DFT results

compound  system  method  remark  result
freestanding ZrO2 membrane with (112) faces and 8 cation layers, derived from the tetragonal P42/nmc polymorph  indexed using lattice parameters 3.6, 3.6 and 5.2 Å, applied biaxial strain of -3%, nothing adsorbed  one-shot HSE06 on r²SCAN+rVV10 orbitals and geometries  not checked against measurements; it may have no barrier to the lower form; only metastable; the k-mesh can miss a band edge  electron affinity (from the bulk band edge, mean of both faces) 2.06 eV
freestanding HfO2 membrane with (112) faces and 8 cation layers, derived from the tetragonal P42/nmc polymorph  indices based on a 3.6 × 3.6 × 5.2 Å unit cell, F substituted for 2 O per 36 Å² on each face, 2 F per O removed  r²SCAN+rVV10  not checked against measurements; it may have no barrier to the lower form; only metastable; the k-mesh can miss a band edge  electron affinity (from the bulk band edge, face with the higher vacuum level) 4.39 eV; electron affinity (from the bulk band edge, face with the lower vacuum level) 4.36 eV
a free-standing (001) film of 6 cation layers cut from brookite (Pbca) TiO2  indexed on a 9.2 × 5.4 × 5.1 Å cell, with 2 × (O replaced by 2 F) on each face per 50 Å² cell  one-shot HSE06 on r²SCAN+rVV10 orbitals and geometries  not checked against measurements; one-shot gaps come out too wide in this compound; the k-mesh can miss a band edge  electron affinity (face with the higher vacuum level) 4.65 eV; electron affinity (face with the lower vacuum level) 4.39 eV; calculated band gap (counting any surface states) 4.26 eV
a free-standing (111) film of 5 cation layers cut from polar orthorhombic (Pca21) Hf0.5Zr0.5O2  polar axis c, Hf and Zr in alternate planes, with 4 H2O taken up on each face per 45 Å² cell  r²SCAN+rVV10  not checked against measurements; some molecules are loosely bound and turn easily; sensitive to the arrangement of H; the k-mesh can miss a band edge  electron affinity (from the bulk band edge, polarization's positive face) 0.61 eV; electron affinity (from the bulk band edge, polarization's negative face) 2.05 eV
unsupported slab model of β-Ga2O3(001) built from 6 cation layers of the C2/m crystal  2×1 slab with NH3 adsorbed on both sides, 2 per 37 Å² on each, indexed to a 12.2 × 3.0 × 5.8 Å cell  r²SCAN+rVV10  not checked against measurements; sensitive to the arrangement of H; the k-mesh can miss a band edge  electron affinity (from the bulk band edge, face with the higher vacuum level) 3.59 eV; electron affinity (from the bulk band edge, face with the lower vacuum level) 3.15 eV
6-cation-layer α-Al2O3(11-20) slab (corundum, R-3c) in vacuum  indexed in a 4.8 × 4.8 × 13.0 Å basis, double-sided HF adsorption, 4 per side per 36 Å² cell  one-shot HSE06 on r²SCAN+rVV10 orbitals and geometries  not checked against measurements; some molecules are loosely bound and turn easily; sensitive to the arrangement of H; the k-mesh can miss a band edge  electron affinity (from the bulk band edge, mean of both faces) 0.72 eV